PET-OMat-S (machine-learned potential) gives LiNiC₂O₆ (R3̄, No. 148) a Hill-averaged shear modulus G_H of 37.18 GPa, an E_VRH of 91.73 GPa, an elastic stiffness coefficient c11 of 159.1 GPa, an elastic stiffness coefficient c12 of 40.00 GPa, an elastic stiffness coefficient c13 of 13.42 GPa and an elastic stiffness coefficient c33 of 91.80 GPa.
r2SCAN+SOC gives HfRh₄In₂Si (P4/mmm, No. 123) (biaxial ε_∥ = -1%, (001) plane) a calculated band-gap energy of 0.0 eV.
hybrid DFT (HSE06) predicts that Pt₄Cu₃Al (I4/mmm, No. 139) has a calculated band-gap energy of 0.0 eV.
DFT-PBEsol predicts that LaPtPO (P4/nmm, No. 129) (with the lattice vectors of LaPtAsO) has a calculated band-gap energy of 0.0 eV.
SevenNet-l3i5 (machine-learned potential) gives Ir5Au (Cmmm) a ΔH_f of 0.2 eV/atom.
DFT (r2SCAN) predicts that Li₂VF₆ (P3̄1m, No. 162) has a density of states within about 0.2 eV of the Fermi energy of 0.575 states/eV per atom, a spin polarisation of the electronic states near the Fermi level of 100 % and a largest local magnetic moment (spin contribution) of 1.006 Bohr magnetons.
DFT-PBEsol gives InCu₂Sb (P4/mmm, No. 123) a ΔH_f of 0.2 eV/atom.
HLE16 gives Hg₄Cd₂SeTe₅ (Cm, No. 8) a calculated band-gap energy of 0.3 eV.
OFR2 gives Ag₂As₂SeS₅ (Cm, No. 8) (at p = 3 GPa) a calculated band-gap energy of 0.0 eV.
vdW-DF3-opt2 gives Cu₂B₂S₃Se (P1, No. 1) (C2 configuration, 50% heteroatomic pairs) a calculated band-gap energy of 1.5 eV.
SCAN+rVV10 predicts that YAgTeSe (P2/m) has a mean atomic volume of 26 Å3/atom.
r2SCAN+D3(BJ) gives C₁₀H₁₀F₆IN₂P (C2/m, No. 12) a ΔH_f of -0.7 eV/atom.
DFT-PBEsol predicts that HfCuIn (P6̄2m, No. 189) (biaxial ε_∥ = +1%, (0001) plane) has a mean atomic volume of 18 Å3/atom.
DFT (r2SCAN) predicts that K₂FeSe₂O₆ (R3̄m, No. 166) has a net spin moment of 0.4 μB per atom.
DFT (r2SCAN) predicts that Ti₂Al₂C₃ (C2/m, No. 12) has a unit-cell parameter a of 10.26 Å, a length of lattice vector b of 3.091 Å, a c of 5.174 Å, a mass density of 3.891 g cm⁻³, an average distance from each atom to its closest neighbor of 2.033 Å and a conventional unit-cell parameter β of 104.9 °.
DFT (r2SCAN) predicts that RbTlSc₂Te₄ (P6̄m2, No. 187) has a harmonic average of the effective mass of holes over crystal directions of 0.454 m_0, a Hill-averaged shear modulus G_H of 20.01 GPa, an E_VRH of 50.23 GPa, an elastic stiffness coefficient c11 of 59.45 GPa and an elastic stiffness coefficient c12 of 21.07 GPa.
DFT (r2SCAN) predicts that BaCaMnO4 (I4mm) (+0.5% uniaxial strain along [001]) has a mean atomic volume of 13 Å3/atom.
SevenNet-0 (machine-learned potential) gives PdNi₃GeSi₃ (R3, No. 146) (-2% [112̄0] uniaxial strain) a mean atomic volume of 13 Å3/atom.
PBEsol+SOC gives B19 TiAu (remark: doubtful: the result may owe much to the strain of another method's geometry) a net spin moment of 0.4 μB per atom.
r2SCAN0 gives MgBeCd2Te4 (P3m1) a calculated band-gap energy of 3.1 eV.
DFT (r2SCAN) gives Sr₃PtAl₂InSi₂ (Amm2, No. 38) a ΔH_f of -0.6 eV/atom.
HSE06+D3 gives C6H12N2PdS4 (P-1) (at 4.5 GPa) a mean atomic volume of 9 Å3/atom.
DFT (LDA) gives half-Heusler NbIrGe an electron band mass of 0.21 m_0.
r2SCAN+D3(BJ) gives C₄H₄Cl₂ (P1̄, No. 2) a mean atomic volume of 13 Å3/atom.